formula  symmetry  theory  result
trigonal NaMgSbCl6  No. 163  r²SCAN+rVV10  electric field gradient Vzz at Na -0.021 ×10²¹ V/m²; asymmetry parameter η of the Na EFG tensor 0.00; magnitude of the Na quadrupole coupling constant 0.052 MHz; highest pure quadrupole resonance frequency of sodium 0.026 MHz; electric field gradient Vzz at Mg 0.02 ×10²¹ V/m²; asymmetry parameter η of the Mg EFG tensor 0.00
orthorhombic ScHf  No. 59  r²SCAN  K0 81 GPa
orthorhombic Ca2Ag5Zn  No. 63  r²SCAN  Ag–Zn nearest-neighbor distance 2.56 angstrom; Ag–Ag nearest-neighbor distance 2.73 angstrom; Ca–Ag nearest-neighbor distance 3.15 angstrom
Chevrel-phase PrMo6S8  -  r²SCAN  Drude plasma frequency 1.41 eV; rms electron group velocity at EF 1.87 ×10⁵ m/s; ρ0λ product 47.9 ×10⁻¹⁶ Ω m²; plasma frequency along the direction where it is lowest 1.08 eV; ωp,max 1.91 eV; electrical resistivity times electron mean free path (ρ·λ) for transport along the best axis 25.3 ×10⁻¹⁶ Ω m²
La3Y2Ga3O12  Ia-3d  HSE  calculated energy gap 4.8 eV
orthorhombic Ni2Al  No. 62  r²SCAN  formation energy from the elements -0.4 eV per atom
tetragonal CaIr4In2Ge4  No. 121  r²SCAN  magnitude of the In quadrupole coupling constant 442 MHz; highest pure quadrupole resonance frequency of indium 72.1 MHz; electric field gradient Vzz at Ge -19.2 ×10²¹ V/m²; asymmetry parameter η of the Ge EFG tensor 0.02; magnitude of the Ge quadrupole coupling constant 91.0 MHz; highest pure quadrupole resonance frequency of germanium 15.2 MHz
tetragonal Sr2Zn3InGe4  No. 115  r²SCAN  formation energy from the elements -0.4 eV per atom
triclinic Ni2Co2Te5  No. 2  r²SCAN  density of states at the Fermi level with spin-orbit coupling 0.56 per eV per atom
monoclinic RbPa(BO3)2  No. 15  r²SCAN shifted to the HSE06 gap  principal refractive index at 589 nm (axis inclined 27° to c) 1.67; refractive index nb at 589 nm 1.76; refractive index at 589 nm in a direction 44° from the a axis 1.76
orthorhombic Sr2MgIn3  No. 69  r²SCAN  Fermi-level density of states 0.32 per eV per atom
cubic KUS3  No. 221  r²SCAN+rVV10  sulfur 3p band centre (filled states only, valence band top at zero) -2.09 eV
monoclinic Y2Pt3Al9  No. 15  r²SCAN  shear modulus of elasticity 83.5 GPa; Young's modulus E 206 GPa; Poisson's ratio ν 0.23; mass density 7.09 g/cm³; inverse volume compressibility 127 GPa; universal anisotropy factor AU 0.04
tetragonal LaAg2Al4Si  No. 129  r²SCAN  Ag–Si nearest-neighbor distance 2.48 angstrom; Al–Si nearest-neighbor distance 2.59 angstrom; Ag–Al nearest-neighbor distance 2.61 angstrom; La–Si nearest-neighbor distance 3.32 angstrom
tetragonal VCr2B2  No. 127  r²SCAN  formation energy from the elements -0.5 eV per atom
EuBO3  P-1  r²SCAN  total magnetic moment per atom 1.2 μ_B/atom